crystal	system	method	remark	result
B4 ZnO	ruthenium substitutional on zinc (Ru_Zn), spin state with total moment 1 μB for defect charge +3 and 0 μB for defect charge +2	DD-r²SCAN	such values missed their lab check	relaxation energy (charge +3, from the geometry of charge +2) 0.80 eV; Huang Rhys factor (charge +3, from the geometry of charge +2) 23; effective phonon energy (charge +3, along the +3/+2 configuration coordinate) 30 meV; relaxation energy (charge +2, from the geometry of charge +3) 0.90 eV; Huang Rhys factor (charge +2, from the geometry of charge +3) 24; effective phonon energy (charge +2, along the +3/+2 configuration coordinate) 33 meV
(001)-oriented polar orthorhombic ZrO₂ (space group Pca2_1) between short-circuited titanium-terminated TiN(111) electrodes	8 cation planes thick, rock-salt TiN strained to fit the film, abrupt single-domain model, polarization counted from cubic fluorite, with 1/2 O removed and 1/2 F added for each outermost cation at its top interface, polarized away from the top interface, planes counted from the interface that the polarization points away from	r²SCAN+rVV10	not checked against measurements	mean cation Bader charge in cation plane 7 2.63 e; mean cation Bader charge in cation plane 8 1.90 e
LiF (100)	ligand transfer F* + GaCl3 → Cl* + GaFCl2, which hands Cl to a top Li atom (originally bonded to 5 F), 1.18 nm² surface cell	r²SCAN+rVV10	not checked against measurements	adsorption energy before reaction (negative if bound) -1.34 eV; reaction energy (from the separated reactants to the separated products, in the surface's lowest form found) 0.64 eV
amorphous InGa₃Zn₂O₈ with an amorphous HfO₂ overlayer	O atom (bonded to 1 H at 1.00 Å and 3 Hf at 2.17 to 2.31 Å; bonded to the added H; 3.3 Å into the amorphous HfO2 from the interface) at an O vacancy with added 2 H (charge +4; 1.0 Å into the amorphous HfO2 from the interface) in a stack	HSE06	one small model of the interface; includes a wider rearrangement of the stack; the passivant doesn't stay bonded at the defect	intrinsic-atomic-orbital (IAO) charge of O (ground state) -0.74 e